Calculated properties

compound & symmetry & theory & mean bond length at the Hg site for 8-fold coordination [Å] \\
\hline
La2Pd4ZnHg3 & C222 & r²SCAN & 2.884 \\
Ba3Sr3Mg3Zn2HgN3 & Pmmm & GGA-PBEsol & 3.414 \\